| crystal | case | functional | remark | result |
|---|---|---|---|---|
| clean NiAl(110) slab | O atom (bonded to N, and to Al of the surface) of intact adsorbed NO, coverage 1.08 per nm² | r2SCAN ΔSCF on r2SCAN+rVV10 geometries | its lab check passed, but had no case like this | O 1s binding energy (referenced to the Fermi level, calibrated to one measured line) 530.61 eV |
| Mo(110)-(2×1) with 0.5 ML of O in threefold hollow sites | surface O atom (bonded to 3 Mo, and to Mo of the adsorbate; 0.1 Å above the adsorbate-free surface's top heavy atom) beside reacted Mo(C6H6)2 (split into C6H6Mo (on Mo and O) and C6H6 (with no bond to the surface)), coverage 0.89 per nm² | PBEsol ΔSCF on r2SCAN+rVV10 geometries | its lab check passed, but had no case like this; other products may be lower | O 1s binding energy (referenced to the Fermi level, calibrated to one measured line) 531.05 eV |
| W(110)/a-SiO2/W(110) MIM structure with 1.8 added oxygen atoms per nm² | O atom (bonded to 1 Si at 1.61 Å and 1 W at 1.95 Å with an angle of 135°; 2.2 Å into the amorphous SiO2 from the electrode's outer plane) in a stack | PBEsol ΔSCF on r2SCAN geometries | atoms' shifts narrowly missed their lab check; one small model of the interface; the stack has a lower, rebuilt form; the oxide's binding energies are probably too high | O 1s binding energy relative to the Fermi level, calibrated to one measured line 531.08 eV |
| hydroxylated α-Al2O3(0001) (15.3 bridging OH/nm²) | surface O atom (bonded to H and 2 Al, and to Ti of the adsorbate; donating 2 H bonds to O; level with the adsorbate-free surface's top heavy atom; O-Al 1.89 to 2.00 Å, O-adsorbate Ti 2.12 Å) beside the adsorbed product of the step O-H* + TiCl4 → O-TiCl3* + HCl, coverage 0.73 per nm² | HSE06 ΔSCF on r2SCAN+rVV10 geometries | its lab check passed, but had no case like this; the product may have lower forms | binding energy E_b of the oxygen 1s level with respect to the vacuum level of the surface without adsorbates (calibrated to one measured line) 536.13 eV; O 1s CLS relative to the substrate component 1.97 eV |
| Ru(0001), with a quarter layer of O in hcp hollows (2×2) | surface O atom (bonded to 2 Ru, and to C of the adsorbate; 0.6 Å above the adsorbate-free surface's top heavy atom) beside intact adsorbed benzaldehyde, coverage 0.99 per nm² | RPBE ΔSCF on r2SCAN+rVV10 geometries | its lab check passed, but had no case like this; a bond of the surface opens | O 1s binding energy (referenced to the Fermi level, calibrated to one measured line) 530.54 eV |
| gaseous trifluoroacetic acid (CF3COOH) | O atom (bonded to H and C), isolated molecule | PBEsol ΔSCF on r2SCAN+rVV10 geometries | - | vacuum-referenced O 1s core-level binding energy calibrated against one experimental peak 541.32 eV; XPS chemical shift of O 1s vs. O bonded to 2 H in H2O(g) 1.42 eV |
| amorphous HfO2 between Pt(111) electrodes | O atom (bonded to 4 Hf at 2.07 to 2.37 Å; 3.1 Å into the amorphous HfO2 from the electrode's outer plane) in a stack | r2SCAN ΔSCF | atoms' shifts narrowly missed their lab check; one small model of the interface; the stack has a lower, rebuilt form; the oxide's binding energies are probably too high | O 1s binding energy relative to the Fermi level, calibrated to one measured line 529.81 eV |
| α-cristobalite SiO2(101) surface with 4.9 single silanol groups per nm² | O atom (in C4H8O; bonded to C, and to Si of the surface) of reacted butanal (turned into C4H9O2 (with OH from the slab, on Si)), coverage 0.61 per nm² | PBEsol ΔSCF on r2SCAN+rVV10 geometries | its lab check passed, but had no case like this; other products may be lower | binding energy E_b of the oxygen 1s level with respect to the vacuum level of the surface without adsorbates (calibrated to one measured line) 537.81 eV; O 1s CLS relative to the substrate component -0.13 eV |
| clean MgO(100) slab | surface O atom (bonded to 4 Mg, and to Hf of the adsorbate; 0.5 Å above the adsorbate-free surface's top heavy atom) beside intact adsorbed HfCl4, coverage 0.71 per nm² | r2SCAN ΔSCF on r2SCAN+rVV10 geometries | its lab check passed, but had no case like this; a bond of the surface opens | binding energy E_b of the oxygen 1s level with respect to the vacuum level of the surface without adsorbates (calibrated to one measured line) 535.73 eV; O 1s CLS relative to the substrate component 1.86 eV; O 1s CLS in the initial-state approximation, relative to the substrate peak 2.39 eV; final-state relaxation term in BE(O 1s) − BE(substrate O 1s) -0.53 eV |
| hydroxylated (001) face of anatase-phase TiO2 bearing 4.7 terminal OH groups per square nanometer | surface O atom (bonded to H and Ti, and to Ti of the adsorbate; donating an H bond to O; 0.1 Å below the adsorbate-free surface's top heavy atom) beside the adsorbed product of the step O-H* + Ti(OiPr)4 → O-Ti(OiPr)3* + iPrOH, coverage 0.78 per nm² | PBEsol ΔSCF on r2SCAN+rVV10 geometries | its lab check passed, but had no case like this; the real surface's full reconstruction is left out; the product may have lower forms | binding energy E_b of the oxygen 1s level with respect to the vacuum level of the surface without adsorbates (calibrated to one measured line) 536.77 eV; O 1s CLS relative to the substrate component 1.08 eV |
| amorphous Si3N4 bearing 4.3 NH2 groups and 4.3 NH groups per square nanometer | O atom (in CO; bonded to C) of reacted CO (inserted into a surface Si-N bond), coverage 0.86 per nm² | PBEsol ΔSCF on r2SCAN+rVV10 geometries | its lab check passed, but had no case like this; one small patch, and a learned potential made the glass; the surface is metastable, as it has a lower form; other products may be lower | binding energy E_b of the oxygen 1s level with respect to the vacuum level of the surface without adsorbates (calibrated to one measured line) 534.90 eV |
| hydroxylated m-ZrO2(-111) slab with 4.5 bridge-bonded OH per nm² of surface | surface O atom (bonded to 3 Zr, and to Si of the adsorbate; 0.7 Å below the adsorbate-free surface's top heavy atom) beside reacted Si(nPr)Cl3 (split into C3H7Cl2Si (on O and Zr) and Cl (on Zr)), coverage 0.75 per nm² | PBEsol ΔSCF on r2SCAN+rVV10 geometries | its lab check passed, but had no case like this; other products may be lower | binding energy E_b of the oxygen 1s level with respect to the vacuum level of the surface without adsorbates (calibrated to one measured line) 535.69 eV; O 1s CLS relative to the substrate component 0.86 eV |
| surface-fluorinated (-111)-oriented monoclinic HfO2 (fluorine areal density 18.3 nm⁻²) | O atom (bonded to H and C, and to Hf of the surface; donating an H bond to F) of intact adsorbed iPrOH, coverage 0.76 per nm² | HSE06 ΔSCF on r2SCAN+rVV10 geometries | its lab check passed, but had no case like this; the surface is metastable, as it has a lower form; a bond of the surface opens | binding energy E_b of the oxygen 1s level with respect to the vacuum level of the surface without adsorbates (calibrated to one measured line) 539.61 eV; O 1s CLS relative to the substrate component 1.66 eV |
| fully oxygen-covered TiN(111), with the O adatoms extending the N sublattice and a third of them carrying H | surface O atom (bonded to 3 Ti, and to B of the adsorbate; 0.2 Å above the adsorbate-free surface's top heavy atom) beside intact adsorbed BCl3, coverage 1.08 per nm² | PBEsol ΔSCF on r2SCAN+rVV10 geometries | its lab check passed, but had no case like this; an idealized termination | O 1s binding energy (referenced to the Fermi level, calibrated to one measured line) 531.77 eV |
| adsorbate-free Cu (111) facet | O atom (bonded to H and C) of intact adsorbed tBuCOOH, coverage 1.14 per nm² | r2SCAN ΔSCF on r2SCAN+rVV10 geometries | its lab check passed, but had no case like this | O 1s binding energy (referenced to the Fermi level, calibrated to one measured line) 533.53 eV |
| TaN(001)/a-HfO2/TaN(001) stack | O atom (bonded to 1 Ta at 2.03 Å and 2 Hf at 2.07 to 2.11 Å; 1.9 Å into the amorphous HfO2 from the electrode's outer plane) in a stack | LAK ΔSCF on r2SCAN geometries | atoms' shifts narrowly missed their lab check; one small model of the interface; the oxide's binding energies are probably too high | O 1s binding energy relative to the Fermi level, calibrated to one measured line 531.09 eV |
| nitrided SiO2 on Si(110) | mean line of the regular O atoms inside the amorphous SiO2 in a stack | HSE06 ΔSCF | one small model of the interface | O 1s peak position in binding energy (zero at the Si VBM, one-point experimental calibration) 531.99 eV |
| hydroxylated bixbyite In2O3(111), with 3.4 bridging OH per nm² | surface O atom (bonded to H and In, and to Hf of the adsorbate; 0.8 Å above the adsorbate-free surface's top heavy atom) beside the adsorbed product of the step O-H* + Hf(NMe2)4 → O-Hf(NMe2)3* + HNMe2, coverage 0.56 per nm² | HSE06 ΔSCF on r2SCAN+rVV10 geometries | its lab check passed, but had no case like this; the product may have lower forms | binding energy E_b of the oxygen 1s level with respect to the vacuum level of the surface without adsorbates (calibrated to one measured line) 535.66 eV; O 1s CLS relative to the substrate component 1.84 eV |
| clean RuAl(110) slab | O atom (bonded to C, and to 2 Al and Ru of the surface) of intact adsorbed acetone, coverage 1.00 per nm² | RPBE ΔSCF on r2SCAN+rVV10 geometries | its lab check passed, but had no case like this | O 1s binding energy (referenced to the Fermi level, calibrated to one measured line) 531.75 eV |
| clean surface of InGaZnO4 in the amorphous phase | surface O atom (bonded to Ga, In and Zn; 2.5 Å below the adsorbate-free surface's top heavy atom) beside reacted ZnMe2 (split into CH3Zn (on O) and CH3 (on In)), coverage 0.86 per nm² | r2SCAN ΔSCF on r2SCAN+rVV10 geometries | its lab check passed, but had no case like this; one small patch, and a learned potential made the glass; other products may be lower | binding energy E_b of the oxygen 1s level with respect to the vacuum level of the surface without adsorbates (calibrated to one measured line) 536.01 eV; O 1s CLS relative to the substrate component -0.02 eV; O 1s CLS in the initial-state approximation, relative to the substrate peak 0.15 eV; final-state relaxation term in BE(O 1s) − BE(substrate O 1s) -0.17 eV |
| HfO2/SiO2 (both amorphous) between (001)-oriented TiN electrodes with O added at an areal density of 1.7 nm⁻² | O atom (bonded to 2 Hf at 1.97 Å with an angle of 157°; 3.2 Å from the defect's centre; 4.5 Å into the amorphous HfO2 from the electrode's outer plane) at Al on Hf's site (2.4 Å into the amorphous HfO2 from the electrode's outer plane) in a stack | LAK ΔSCF on r2SCAN geometries | atoms' shifts narrowly missed their lab check; one small model of the interface; includes a wider rearrangement of the stack; the oxide's binding energies are probably too high | O 1s binding energy relative to the Fermi level, calibrated to one measured line 530.28 eV |
| Ir(111), with a quarter layer of O in fcc hollows (2×2) | O atom (in C6H15O3Si; bonded to C and Si; one of 2 alike) of reacted Si(OEt)4 (split into C6H15O3Si (on Ir and O) and C2H5O (on Ir)), coverage 0.98 per nm² | RPBE ΔSCF on r2SCAN+rVV10 geometries | its lab check passed, but had no case like this; other products may be lower | O 1s binding energy (referenced to the Fermi level, calibrated to one measured line) 531.32 eV |
| TiN(001)/monoclinic HfO2(010)/TiN(001) capacitor | added O atom (bonded to 3 Hf at 2.10 to 2.20 Å and 1 Ti at 2.16 Å; 2.1 Å into the monoclinic HfO2(010) from the electrode's outer plane) at interstitial O (2.1 Å into the monoclinic HfO2(010) from the electrode's outer plane) in a stack | r2SCAN ΔSCF | atoms' shifts narrowly missed their lab check; one small model of the interface; the stack has a lower, rebuilt form; includes a wider rearrangement of the stack; atoms move off their sites; the oxide's binding energies are probably too high | O 1s binding energy relative to the Fermi level, calibrated to one measured line 531.54 eV |
| adsorbate-free Co (0001) facet | O atom (bonded to O, and to 2 Co of the surface) of intact adsorbed O2, coverage 1.19 per nm² | RPBE ΔSCF on r2SCAN+rVV10 geometries | at best metastable, as a reacted form is lower | O 1s binding energy (referenced to the Fermi level, calibrated to one measured line) 530.85 eV |